Calculated properties

With PBEsol at r2SCAN's lattice, we obtain for Ga on Si's site next to interstitial C in diamond cubic Si in Fd-3m (charge 0, C2v symmetry) a mean distance from C to 2 Si neighbours (for the defect's C, 64-site cell, one k-point) of 1.813 Å.